Computed values

Crystal	Space group	Functional	Result
BaCuAl2	Cmcm	r2SCAN	interband ε2 (3 eV) 14; interband ε2 (5 eV) 5.5
tetragonal Li2Nb2OsIrGa2	P-4m2	r2SCAN	interband ε2 (0.5 eV) 12; interband ε2 (0.75 eV) 3.8; interband ε2 (1 eV) 1.5; interband ε2 (1.25 eV) 1.9; interband ε2 (1.5 eV) 6.1; interband ε2 (2 eV) 20
tetragonal ZrPd15In4	P4/mmm	r2SCAN	interband ε2 (3 eV) 12; interband ε2 (5 eV) 6.1
orthorhombic Y2Ag2Ga3	Cmcm	r2SCAN	interband ε2 (0.5 eV) 63; interband ε2 (0.75 eV) 38; interband ε2 (1 eV) 29; interband ε2 (1.25 eV) 17; interband ε2 (1.5 eV) 17; interband ε2 (2 eV) 15
Ag6Au5Zn	Immm	r2SCAN	interband ε2 (0.5 eV) 55; interband ε2 (0.75 eV) 17; interband ε2 (1 eV) 11; interband ε2 (1.25 eV) 8.7; interband ε2 (1.5 eV) 4.3; interband ε2 (2 eV) 2.0
fluorite-type samarium dihydride	-	r2SCAN	interband ε2 (0.5 eV) 0.00; interband ε2 (0.75 eV) 0.00; interband ε2 (1 eV) 0.00; interband ε2 (1.25 eV) 0.00; interband ε2 (1.5 eV) 0.00; interband ε2 (2 eV) 1.6
monoclinic Ca3Mg2Au4	C2/m	r2SCAN	interband ε2 (0.5 eV) 83; interband ε2 (0.75 eV) 47; interband ε2 (1 eV) 29; interband ε2 (1.25 eV) 22; interband ε2 (1.5 eV) 18; interband ε2 (2 eV) 11
MoGaAl	P1	r2SCAN	interband ε2 (3 eV) 15; interband ε2 (5 eV) 17
orthorhombic Mo2Ir2PtB5	Imm2	r2SCAN	interband ε2 (0.5 eV) 82; interband ε2 (0.75 eV) 53; interband ε2 (1 eV) 38; interband ε2 (1.25 eV) 35; interband ε2 (1.5 eV) 26; interband ε2 (2 eV) 20
tetragonal Mg4Pd4Pt5	I4/m	r2SCAN	interband ε2 (3 eV) 10; interband ε2 (5 eV) 5.4
BaYPdSe3	P21/m	r²SCAN+rVV10	interband ε2 (3 eV) 5.3; interband ε2 (5 eV) 7.4
CaCuAu4Zn2	R-3m	r2SCAN	interband ε2 (3 eV) 5.5; interband ε2 (5 eV) 4.0
hexagonal Ni2AsTe2	P6_3/mmc	r²SCAN+rVV10	interband ε2 (0.5 eV) 26; interband ε2 (0.75 eV) 42; interband ε2 (1 eV) 31; interband ε2 (1.25 eV) 28; interband ε2 (1.5 eV) 41; interband ε2 (2 eV) 21
tetragonal Mg2Rh4AlSn	P4/mmm	r2SCAN	interband ε2 (3 eV) 11; interband ε2 (5 eV) 8.7
monoclinic Tm15S22	C2/m	r2SCAN	interband ε2 (3 eV) 0.85; interband ε2 (5 eV) 8.2
monoclinic La3Pt2Au4	C2/m	r2SCAN	interband ε2 (0.5 eV) 64; interband ε2 (0.75 eV) 39; interband ε2 (1 eV) 27; interband ε2 (1.25 eV) 19; interband ε2 (1.5 eV) 16; interband ε2 (2 eV) 9.8